## HZO (HfZrO4) (P21), Rh atom occupying a Hf lattice site, chemically ordered alloy
HSE06 hybrid DFT results
shortest Rh–O bond length, q = +2: 1.81 angstrom
rhodium displacement from the lattice site in the +2 charge state: 0.35 angstrom
shortest Rh–O bond length, q = +1: 1.80 angstrom
rhodium displacement from the lattice site in the +1 charge state: 0.32 angstrom
shortest Rh–O bond length, q = 0: 1.95 angstrom
rhodium displacement from the lattice site in the 0 charge state: 0.29 angstrom